Computed values

| Formula | Space group | Case | Method | Formation energy E_f [eV] |
|---|---|---|---|---|
| Cd4SSe3 | P3m1, #156 | neutral Cd vacancy defect (Vac_{Cd}) (site 3 of 4), relative to the pure elements, supercell of 32 atoms | GGA-PBEsol | 3.2 |